formula & space group & system & functional & remark & result \\
\hline
Mg2 Pd1 Sr1 & Cmcm & neutral strontium-site vacancy (V$_{\mathrm{Sr}}$), 32-atom supercell, referenced to the pure elements & HSE06 & doubtful: it includes the strain energy of another functional's geometry & defect formation energy 2.07 eV \\
Ru2CuAl3 & P4/mmm & (110) surface, 8.6 Å film & HSE06 & - & work function 4.75 eV \\
Mg2Cd2S3Se & Cmmm & neutral S vacancy (next to 4 Cd and 2 Mg), 32-atom cell & HLE16 & - & calculated widest gap near the Fermi level 1.041 eV; calculated gap between filled and empty levels 1.041 eV \\
(1 1 1)-oriented N1 Ni8 surface & Fm-3m & t$_{film}$ = 8.2 Å & PBEsol+DMFT & - & largest lasting moment of a d shell in the paramagnet 0.751 μB; largest instantaneous moment of a d shell 1.068 μB; mass enhancement of the quasiparticles 2.720 \\
(1 1 0)-oriented zircon-type NdCrO$_{4}$ surface & - & t$_{film}$ = 5.1 Å & HSE06 & - & ionization energy 6.45 eV \\
(1 1 0)-oriented C3 Hf2 Zr1 surface & I4/mmm & t$_{film}$ = 4.6 Å & LDA & - & density of states within about 0.2 eV of the Fermi level 0.132 states/eV per atom \\
Cu4 O4 Sc2 Se1 Te3 Y2 & I4mm & - & r2SCAN & - & hole mass (harmonic mean over directions) 0.505 m_e \\
Au4 Ba8 Rh1 & R-3m & - & HSE06 & - & density of states within about 0.4 eV of the Fermi level 0.630 states/eV per atom \\
Ir2 Pu1 Si2 & P4/nmm & gallium on the silicon site (Ga$_{\mathrm{Si}}$) (4-fold site), doped with 25% gallium & HSE06 & not the ground state & density of states within about 0.4 eV of the Fermi level 0.421 states/eV per atom; spin polarisation near the Fermi level -1.66 %; net spin moment of the cell 10.17 μB; largest spin moment on one atom 4.814 μB \\
As5 Ga3 In3 P1 & Pm & tin on the indium site (Sn$_{\mathrm{In}}$) (next to 2 As and 2 P), 1/6 substitution & r2SCAN & doubtful & substitution energy 1.33 eV \\
orthorhombic PdSi & - & magnesium on the palladium site (Mg$_{\mathrm{Pd}}$), 1/16 substitution & HISS & - & density of states within about 0.4 eV of the Fermi level 0.227 states/eV per atom \\
Al1 C1 Zr3 & Cmcm & sodium on the zirconium site (Na$_{\mathrm{Zr}}$) (15-fold site), 1/18 substitution & PET-OMat-S (machine-learned potential) & - & substitution energy 3.12 eV \\
WTiC2 & Pmm2 & - & HSE06 & - & density of states within about 0.4 eV of the Fermi level 0.513 states/eV per atom \\
Ni2CuAl5 & R3m & - & EAM (force field) & doubtful: it relaxed to a cell whose proportions differ from the given one's by over 8%; without LO-TO splitting & top optical phonon 299 cm-1 \\
Sr3VN3 & Cmcm & neutral V vacancy, 28-atom cell, from the pure elements & r2SCAN & - & defect formation energy 7.19 eV \\
Al1 As5 B1 Ga3 & Imm2 & - & r2SCAN+D3(BJ) & - & energy of formation -0.29 eV/atom \\
InAl3P2As2 & P3m1 & S substituting for P (next to 1 Al and 3 In), 1 in 18 & HSE06 & - & calculated widest gap near the Fermi level 2.000 eV; largest spin moment on one atom 0.054 μB \\
Pt3NiAl5 & P3m1 & Ga substituting for Al (site 4 of 5), 1 in 20 & PBEsol & - & density of states within about 0.4 eV of the Fermi level 0.533 states/eV per atom \\
C1 N2 Nb3 & P2$_{1}$ & - & r2SCAN & - & lattice constant a 3.014 Å; lattice constant b 5.504 Å; lattice constant c 7.967 Å \\
(1 0 0)-oriented Co1 Pt1 Zr4 surface & I422 & t$_{film}$ = 13.0 Å & r2SCAN & - & density of states within about 0.2 eV of the Fermi level 1.164 states/eV per atom \\
As1 La2 Sb1 & R-3m & phosphorus on the arsenic site (P$_{\mathrm{As}}$), 1/7 substitution & r2SCAN & - & substitution energy 0.13 eV \\
Ba2 Ca1 Sr1 & P4mm & neutral barium on the calcium site (Ba$_{\mathrm{Ca}}$), 32-atom simulation cell & r2SCAN & - & mean outward shift of the defect site's first shell of neighbours 0.050 Å; largest shift of a host atom 0.091 Å \\
Al5 Co2 Ir2 Ni1 & P2/m & - & HSE06 & - & calculated band gap 0.00 eV \\
AgZn2MnS4 & I-42m & Ga substituting for Zn, 1 in 8 & HSE12 & - & density of states within about 0.4 eV of the Fermi level 0.187 states/eV per atom; spin polarisation near the Fermi level 95.29 %; net spin moment of the cell 17 μB; largest spin moment on one atom 4.378 μB \\
Ag1 Cu2 Ga1 Sc4 & R-3m & - & PBEsol & - & density of states within about 0.2 eV of the Fermi level 0.824 states/eV per atom; shear modulus (Hill average) 39.91 GPa; Young's modulus (Hill average) 104.9 GPa; elastic constant C11 159.3 GPa; elastic constant C12 67.03 GPa; elastic constant C13 56.29 GPa \\
V12Al3Ge & Pmmm & - & r2SCAN+D3(BJ)-ATM & - & density of states within about 0.4 eV of the Fermi level 1.277 states/eV per atom \\
LiHTe & Pmc21 & (110) surface, 11.2 Å film & LDA & - & ionization energy 5.05 eV \\
Mo4BSi & P4/mcc & (101) surface, 9.2 Å film & optB88-vdW & - & work function 4.19 eV \\
Ba5CaO6 & C2/m & - & HSE06 & doubtful: two programs disagree under PBEsol & energy of formation -2.63 eV/atom \\
(1 0 0)-oriented N1 Nb1 O3 Zr1 surface & P2$_{1}$ & t$_{film}$ = 14.9 Å & HISS & - & calculated band gap 4.45 eV \\
Al1 Cr1 Cu1 & P4/nmm & cadmium on the aluminum site (Cd$_{\mathrm{Al}}$), 1/8 substitution & optB86b-vdW & - & density of states within about 0.4 eV of the Fermi level 0.477 states/eV per atom \\
Mg5 Sc3 & Cmmm & neutral magnesium-site vacancy (V$_{\mathrm{Mg}}$) (site 3 of 3), Mg-rich case, periodic cell with 32 atoms & PET-OMAD-S (machine-learned potential) & - & defect formation energy 1.23 eV \\